r2SCAN+rVV10 gives RbCaZnCl5 in C2/c a principal EFG component Vzz at the Rb site of 4.57 ×10²¹ V/m², a (Vxx − Vyy)/Vzz at the Rb site of 0.33, an absolute value of eQV_zz/h at the rubidium nucleus of 14.7 MHz, a position of the highest-frequency peak in the rubidium NQR spectrum of 7.51 MHz, a principal EFG component Vzz at the Ca site of -3.27 ×10²¹ V/m² and a (Vxx − Vyy)/Vzz at the Ca site of 0.26. DFT-r2SCAN predicts that hexagonal NiTi6Te2 in P-62m has a principal EFG component Vzz at the Ni site of 2.57 ×10²¹ V/m², a (Vxx − Vyy)/Vzz at the Ni site of 0.00, an absolute value of eQV_zz/h at the nickel nucleus of 10.1 MHz, a position of the highest-frequency peak in the nickel NQR spectrum of 5.03 MHz, a principal EFG component Vzz at the Te site of -3.83 ×10²¹ V/m² and a (Vxx − Vyy)/Vzz at the Te site of 0.00. r2SCAN+rVV10 gives monoclinic C16H14AuI3N2S4 in P2_1/m a principal EFG component Vzz at the N site of -6.24 ×10²¹ V/m², a (Vxx − Vyy)/Vzz at the N site of 0.10, an absolute value of eQV_zz/h at the nitrogen nucleus of 3.08 MHz and a position of the highest-frequency peak in the nitrogen NQR spectrum of 2.39 MHz. DFT-r2SCAN gives orthorhombic ZnRu2P in Cmcm a principal EFG component Vzz at the Ru site of -1.77 ×10²¹ V/m², a (Vxx − Vyy)/Vzz at the Ru site of 0.63, an absolute value of eQV_zz/h at the ruthenium nucleus of 19.7 MHz, a position of the highest-frequency peak in the ruthenium NQR spectrum of 5.53 MHz, a principal EFG component Vzz at the Zn site of 1.04 ×10²¹ V/m² and a (Vxx − Vyy)/Vzz at the Zn site of 0.44. DFT-r2SCAN gives Cu5Au6Ga in P2/m a principal EFG component Vzz at the Ga site of 0.80 ×10²¹ V/m², a (Vxx − Vyy)/Vzz at the Ga site of 0.63, an absolute value of eQV_zz/h at the gallium nucleus of 3.32 MHz and a position of the highest-frequency peak in the gallium NQR spectrum of 1.77 MHz. r2SCAN+U predicts that rhombohedral Fe2CrP3O12 in R-3c has a principal EFG component Vzz at the Fe site of 2.37 ×10²¹ V/m², a (Vxx − Vyy)/Vzz at the Fe site of 0.00, a principal EFG component Vzz at the Cr site of -1.00 ×10²¹ V/m², a (Vxx − Vyy)/Vzz at the Cr site of 0.00, an absolute value of eQV_zz/h at the chromium nucleus of 3.63 MHz and a position of the highest-frequency peak in the chromium NQR spectrum of 1.82 MHz. r2SCAN+rVV10 gives tetragonal AgLiBr2 in P-4m2 a principal EFG component Vzz at the Br site of -6.24 ×10²¹ V/m², a (Vxx − Vyy)/Vzz at the Br site of 0.56, an absolute value of eQV_zz/h at the bromine nucleus of 46.6 MHz and a position of the highest-frequency peak in the bromine NQR spectrum of 24.5 MHz. DFT-r2SCAN gives tetragonal Ag2LaGeSi in I4mm a principal EFG component Vzz at the Ge site of 4.44 ×10²¹ V/m², a (Vxx − Vyy)/Vzz at the Ge site of 0.00, an absolute value of eQV_zz/h at the germanium nucleus of 21.0 MHz, a position of the highest-frequency peak in the germanium NQR spectrum of 3.51 MHz, a principal EFG component Vzz at the Si site of 1.91 ×10²¹ V/m² and a (Vxx − Vyy)/Vzz at the Si site of 0.00. r2SCAN+rVV10 gives C17H20N2O in P1 a principal EFG component Vzz at the O site of -14.0 ×10²¹ V/m², a (Vxx − Vyy)/Vzz at the O site of 0.45, an absolute value of eQV_zz/h at the oxygen nucleus of 8.66 MHz and a position of the highest-frequency peak in the oxygen NQR spectrum of 2.51 MHz. r2SCAN+U gives monoclinic PuSrCs2O4 in P2/m a principal EFG component Vzz at the Sr site of 11.3 ×10²¹ V/m², a (Vxx − Vyy)/Vzz at the Sr site of 0.51, an absolute value of eQV_zz/h at the strontium nucleus of 83.0 MHz and a position of the highest-frequency peak in the strontium NQR spectrum of 13.5 MHz. DFT-r2SCAN gives tetragonal GaMg3La4 in P4/mmm a principal EFG component Vzz at the Ga site of -3.65 ×10²¹ V/m², a (Vxx − Vyy)/Vzz at the Ga site of 0.00, an absolute value of eQV_zz/h at the gallium nucleus of 15.1 MHz and a position of the highest-frequency peak in the gallium NQR spectrum of 7.54 MHz. DFT-r2SCAN predicts that hexagonal Ag3Pd2Ca3 in P-62m has a principal EFG component Vzz at the Ca site of -2.24 ×10²¹ V/m², a (Vxx − Vyy)/Vzz at the Ca site of 0.92, an absolute value of eQV_zz/h at the calcium nucleus of 2.21 MHz, a position of the highest-frequency peak in the calcium NQR spectrum of 0.430 MHz, a principal EFG component Vzz at the Pd site of 10.4 ×10²¹ V/m² and a (Vxx − Vyy)/Vzz at the Pd site of 0.00. r2SCAN+rVV10 gives rhombohedral RhAuTe2 in R-3m a principal EFG component Vzz at the Rh site of 6.90 ×10²¹ V/m², a (Vxx − Vyy)/Vzz at the Rh site of 0.00, a principal EFG component Vzz at the Te site of 10.1 ×10²¹ V/m² and a (Vxx − Vyy)/Vzz at the Te site of 0.00. DFT-r2SCAN predicts that Mg2PtSi in P63/mmc has a principal EFG component Vzz at the Mg site of -0.02 ×10²¹ V/m², a principal EFG component Vzz at the Si site of 6.28 ×10²¹ V/m² and a (Vxx − Vyy)/Vzz at the Si site of 0.00. r2SCAN+U predicts that Ca2TiVO6 in P21/m has a principal EFG component Vzz at the Ti site of 2.66 ×10²¹ V/m², a (Vxx − Vyy)/Vzz at the Ti site of 0.44, an absolute value of eQV_zz/h at the titanium nucleus of 15.9 MHz, a position of the highest-frequency peak in the titanium NQR spectrum of 3.33 MHz, a principal EFG component Vzz at the V site of 7.18 ×10²¹ V/m² and a (Vxx − Vyy)/Vzz at the V site of 0.38. DFT-r2SCAN predicts that tetragonal Zn4RhNi2 in I4/mmm has a principal EFG component Vzz at the Zn site of 7.54 ×10²¹ V/m², a (Vxx − Vyy)/Vzz at the Zn site of 0.64, an absolute value of eQV_zz/h at the zinc nucleus of 22.2 MHz and a position of the highest-frequency peak in the zinc NQR spectrum of 6.24 MHz. DFT-r2SCAN predicts that hexagonal Cu2Ni3Sc in P6/mmm has a principal EFG component Vzz at the Sc site of 2.82 ×10²¹ V/m², a (Vxx − Vyy)/Vzz at the Sc site of 0.00, an absolute value of eQV_zz/h at the scandium nucleus of 15.0 MHz, a position of the highest-frequency peak in the scandium NQR spectrum of 3.22 MHz, a principal EFG component Vzz at the Ni site of 3.69 ×10²¹ V/m² and a (Vxx − Vyy)/Vzz at the Ni site of 0.33. r2SCAN+rVV10 gives orthorhombic TiPbOF4 in Pbcm a principal EFG component Vzz at the O site of 0.92 ×10²¹ V/m², a (Vxx − Vyy)/Vzz at the O site of 0.42, an absolute value of eQV_zz/h at the oxygen nucleus of 0.570 MHz and a position of the highest-frequency peak in the oxygen NQR spectrum of 0.166 MHz. r2SCAN+rVV10 gives rhombohedral Tl2LiCsBr8 in R32 a principal EFG component Vzz at the Cs site of 0.70 ×10²¹ V/m², a (Vxx − Vyy)/Vzz at the Cs site of 0.00, an absolute value of eQV_zz/h at the cesium nucleus of 0.058 MHz, a position of the highest-frequency peak in the cesium NQR spectrum of 0.012 MHz, a principal EFG component Vzz at the Li site of -0.047 ×10²¹ V/m² and a (Vxx − Vyy)/Vzz at the Li site of 0.00. DFT-r2SCAN gives CsPdTc2O8 in C2/m a principal EFG component Vzz at the Cs site of -10.2 ×10²¹ V/m², a (Vxx − Vyy)/Vzz at the Cs site of 0.41, an absolute value of eQV_zz/h at the cesium nucleus of 0.844 MHz, a position of the highest-frequency peak in the cesium NQR spectrum of 0.178 MHz, a principal EFG component Vzz at the Tc site of 2.49 ×10²¹ V/m² and a (Vxx − Vyy)/Vzz at the Tc site of 0.13. r2SCAN+rVV10 gives triclinic C16H36Cu2F12N6O4P2 in P-1 a principal EFG component Vzz at the Cu site of -8.21 ×10²¹ V/m², a (Vxx − Vyy)/Vzz at the Cu site of 0.36, an absolute value of eQV_zz/h at the copper nucleus of 43.7 MHz, a position of the highest-frequency peak in the copper NQR spectrum of 22.3 MHz, a principal EFG component Vzz at the P site of 0.22 ×10²¹ V/m² and a (Vxx − Vyy)/Vzz at the P site of 0.48. DFT-r2SCAN gives La3Ge2S8Cl in C2/c a principal EFG component Vzz at the Ge site of -2.27 ×10²¹ V/m², a (Vxx − Vyy)/Vzz at the Ge site of 0.13, an absolute value of eQV_zz/h at the germanium nucleus of 10.7 MHz, a position of the highest-frequency peak in the germanium NQR spectrum of 1.79 MHz, a principal EFG component Vzz at the Cl site of -5.21 ×10²¹ V/m² and a (Vxx − Vyy)/Vzz at the Cl site of 0.13. DFT-r2SCAN gives YMgAl4 in Immm a principal EFG component Vzz at the Y site of 2.72 ×10²¹ V/m², a (Vxx − Vyy)/Vzz at the Y site of 0.19, a principal EFG component Vzz at the Mg site of 1.68 ×10²¹ V/m², a (Vxx − Vyy)/Vzz at the Mg site of 0.33, an absolute value of eQV_zz/h at the magnesium nucleus of 8.10 MHz and a position of the highest-frequency peak in the magnesium NQR spectrum of 2.38 MHz. r2SCAN+U gives CoMn2Fe3(PO4)6 in P1 a principal EFG component Vzz at the Co site of 15.5 ×10²¹ V/m², a (Vxx − Vyy)/Vzz at the Co site of 0.72, an absolute value of eQV_zz/h at the cobalt nucleus of 158 MHz and a position of the highest-frequency peak in the cobalt NQR spectrum of 31.9 MHz. r2SCAN+U gives triclinic GaCu2SrF8 in P-1 a principal EFG component Vzz at the Sr site of 9.69 ×10²¹ V/m², a (Vxx − Vyy)/Vzz at the Sr site of 0.56, an absolute value of eQV_zz/h at the strontium nucleus of 71.4 MHz, a position of the highest-frequency peak in the strontium NQR spectrum of 11.6 MHz, a principal EFG component Vzz at the Cu site of 5.67 ×10²¹ V/m² and a (Vxx − Vyy)/Vzz at the Cu site of 0.83. DFT-r2SCAN gives cubic Pd3CaS4 in Pm-3n a principal EFG component Vzz at the Ca site of 0.00 ×10²¹ V/m², a principal EFG component Vzz at the S site of -16.0 ×10²¹ V/m², a (Vxx − Vyy)/Vzz at the S site of 0.00, an absolute value of eQV_zz/h at the sulfur nucleus of 26.9 MHz and a position of the highest-frequency peak in the sulfur NQR spectrum of 13.4 MHz. DFT-r2SCAN gives tetragonal RhCoSrP2 in I-4m2 a principal EFG component Vzz at the Sr site of -2.15 ×10²¹ V/m², a (Vxx − Vyy)/Vzz at the Sr site of 0.03, an absolute value of eQV_zz/h at the strontium nucleus of 15.9 MHz, a position of the highest-frequency peak in the strontium NQR spectrum of 2.65 MHz, a principal EFG component Vzz at the Co site of 0.17 ×10²¹ V/m² and a (Vxx − Vyy)/Vzz at the Co site of 0.14. r2SCAN+rVV10 gives RbSnI2Br in P21/m a principal EFG component Vzz at the I site of 28.3 ×10²¹ V/m², a (Vxx − Vyy)/Vzz at the I site of 0.55, an absolute value of eQV_zz/h at the iodine nucleus of 471 MHz, a position of the highest-frequency peak in the iodine NQR spectrum of 134 MHz, a principal EFG component Vzz at the Br site of 30.1 ×10²¹ V/m² and a (Vxx − Vyy)/Vzz at the Br site of 0.06. DFT-r2SCAN gives TaIr2Pd in P4/mmm a principal EFG component Vzz at the Ta site of -6.20 ×10²¹ V/m², a (Vxx − Vyy)/Vzz at the Ta site of 0.00, an absolute value of eQV_zz/h at the tantalum nucleus of 475 MHz, a position of the highest-frequency peak in the tantalum NQR spectrum of 102 MHz, a principal EFG component Vzz at the Pd site of -2.19 ×10²¹ V/m² and a (Vxx − Vyy)/Vzz at the Pd site of 0.00. DFT-r2SCAN gives tetragonal SnIn4Pd3Ba2 in P-4m2 a principal EFG component Vzz at the Ba site of 2.96 ×10²¹ V/m², a (Vxx − Vyy)/Vzz at the Ba site of 0.77, an absolute value of eQV_zz/h at the barium nucleus of 16.9 MHz, a position of the highest-frequency peak in the barium NQR spectrum of 9.24 MHz, a principal EFG component Vzz at the Sn site of -13.7 ×10²¹ V/m² and a (Vxx − Vyy)/Vzz at the Sn site of 0.00. DFT-r2SCAN gives Hf2Pd2Ga3 in C2/m a principal EFG component Vzz at the Hf site of -1.89 ×10²¹ V/m², a (Vxx − Vyy)/Vzz at the Hf site of 0.85, an absolute value of eQV_zz/h at the hafnium nucleus of 154 MHz, a position of the highest-frequency peak in the hafnium NQR spectrum of 30.5 MHz, a principal EFG component Vzz at the Pd site of -5.14 ×10²¹ V/m² and a (Vxx − Vyy)/Vzz at the Pd site of 0.07. r2SCAN+U predicts that monoclinic Am3Mn4LaO12 in Pm has a principal EFG component Vzz at the La site of 14.2 ×10²¹ V/m², a (Vxx − Vyy)/Vzz at the La site of 0.42, an absolute value of eQV_zz/h at the lanthanum nucleus of 70.6 MHz and a position of the highest-frequency peak in the lanthanum NQR spectrum of 14.9 MHz.